Crystal & Symmetry & System & Functional & Remark & Lowest optical-branch frequency at the BZ center (negative for an imaginary mode) [cm^-1] \\
\hline
monoclinic Nb$_6$C$_5$ & - & - & DFT-PBEsol & - & 174.6 \\
ZrMoSe2Te2 & P-6m2 & - & r2SCAN+rVV10 & - & 19.67 \\
AlB2-type CaSi2 & P6/mmm & at 5 GPa & DFT-r2SCAN & doubtful & 34.78 \\
tetragonal TiNbCoSi$_2$ & I$\bar{4}$m2, no. 119 & at 5 GPa & DFT-r2SCAN & - & 97.86 \\